Simulation summary

Q: What does r2SCAN meta-GGA give for ScNi2Ge3 (space group I4/mmm)?
A: The density is 6.26 g/cm3, the formation energy with respect to competing phases is 191 meV atom⁻¹, the cohesive energy is 4.50 eV per atom and the DOS at the Fermi level is 0.67 per eV per atom.

Task: estimate the r2SCAN+rVV10 result for olivine-type Mg₂SnS₄.
Answer: density 3.25 g/cm3, formation energy with respect to competing phases 20 meV atom⁻¹ and cohesive energy 3.95 eV per atom
In the lab, it shows a density of 3.237 g/cm³ (orthorhombic, single crystal, calculated from X-ray cell).

Q: What does r2SCAN+rVV10 give for NdSmTe3 (space group Pnma)?
A: The density is 7.05 g/cm3 and the formation energy with respect to competing phases is -6 meV atom⁻¹.

Q: What does r2SCAN meta-GGA give for Sr₃Zr₂O₇ (space group I4/mmm, no. 139)?
A: The density is 5.16 g/cm3, the formation energy with respect to competing phases is 37 meV atom⁻¹ and the cohesive energy is 6.51 eV per atom.

Q: What does r2SCAN+rVV10 give for SrAg₃As₂ (space group C2/m, no. 12)?
A: The density is 7.35 g/cm3, the formation energy with respect to competing phases is 32 meV atom⁻¹, the cohesive energy is 3.38 eV per atom and the DOS at the Fermi level is 0.22 per eV per atom.

Task: estimate the r2SCAN meta-GGA result for SmHfF₇ (space group P2₁/c, no. 14).
Answer: density 5.43 g/cm3 and formation energy with respect to competing phases 15 meV atom⁻¹

Q: What does DFT (PBEsol) give for Sc₂Au (space group Pnma, no. 62)?
A: The density is 7.68 g/cm3, the formation energy with respect to competing phases is -75 meV atom⁻¹ and the DOS at the Fermi level is 0.80 per eV per atom.

Q: What does r2SCAN+rVV10 give for pyrite-type ZnSe₂ (space group Pa3̄, no. 205)?
A: The density is 6.01 g/cm3, the formation energy with respect to competing phases is 107 meV atom⁻¹ and the cohesive energy is 2.81 eV per atom.

Task: estimate the r2SCAN meta-GGA result for Al₄GeS₄ (space group F4̄3m, no. 216).
Answer: density 2.05 g/cm3, formation energy with respect to competing phases 79 meV atom⁻¹ and cohesive energy 4.23 eV per atom

Q: What does r2SCAN meta-GGA give for AgCuHgSnS₄ (space group I4̄, no. 82)?
A: The density is 5.60 g/cm3, the formation energy with respect to competing phases is 3 meV atom⁻¹ and the cohesive energy is 3.12 eV per atom.

Q: What does r2SCAN meta-GGA give for Ru₂Be₂Ga (space group I4/mmm, no. 139)?
A: The density is 8.45 g/cm3, the formation energy with respect to competing phases is 224 meV atom⁻¹, the cohesive energy is 4.82 eV per atom and the DOS at the Fermi level is 0.57 per eV per atom.

Task: estimate the r2SCAN meta-GGA result for Ba₇Sr₈Mg(O₂)₁₆ (space group P1, no. 1).
Answer: density 4.90 g/cm3, formation energy with respect to competing phases 57 meV atom⁻¹ and cohesive energy 4.56 eV per atom

Q: What does r2SCAN meta-GGA give for Y₄C₅ (space group P2/m, no. 10) (NM calculation)?
A: The density is 4.77 g/cm3, the cohesive energy is 6.53 eV per atom and the DOS at the Fermi level is 0.275 per eV per atom.

Q: What does r2SCAN+rVV10 give for ZrZnAl₂ (space group P4/mmm, no. 123)?
A: The density is 5.27 g/cm3, the formation energy with respect to competing phases is -14 meV atom⁻¹, the cohesive energy is 4.30 eV per atom and the DOS at the Fermi level is 0.23 per eV per atom.

Q: What does r2SCAN meta-GGA give for Hf₇VO₁₆ (space group Fm3̄m, no. 225)?
A: The density is 10.20 g/cm3, the formation energy with respect to competing phases is 142 meV atom⁻¹ and the cohesive energy is 7.46 eV per atom.

Task: estimate the r2SCAN meta-GGA result for Ag₂₄Sb₇NS₃₂ (space group Cm, no. 8).
Answer: density 4.97 g/cm3, formation energy with respect to competing phases 69 meV atom⁻¹ and cohesive energy 3.02 eV per atom